Simulation summary

Calculations on Sc2ZrZn3 [P4/mmm] with HSE (remark: doubtful: it includes the strain energy of another functional's geometry) yield a formation energy of -0.36 eV/atom.

Calculations on BeCdSi2As4 [I-4] (-1.5% uniaxial strain along [001]) with TPSSh yield a calculated band gap of 1.73 eV.

With rVV10, we obtain for beta-strontium bromide a lowest optical phonon at the zone centre (negative if imaginary) of 108.9 cm⁻¹.

With r²SCAN, we obtain for BeHg$_2$O$_3$ [Imm2] a formation energy of -1.04 eV/atom.

With GGA-PBEsol, we obtain for In2TaNbO8 [P2] (+1.5% biaxial strain in the (010) plane) a calculated band gap of 3.27 eV.

With GGA-PBEsol, we obtain for HfAu$_4$Al [Cmmm] a formation energy of -0.52 eV/atom.

Calculations on ordered Hf$_{0.75}$Zr$_{0.25}$O$_2$ [C2/m] with PET-OMat-S (machine-learned potential) (remark: without LO-TO splitting) yield a highest zone-center phonon frequency of 767 cm-1.

Calculations on SrAlSn3 [I4mm] with rVV10 yield a density of states within about 0.2 eV of the Fermi level of 0.396 states/eV per atom.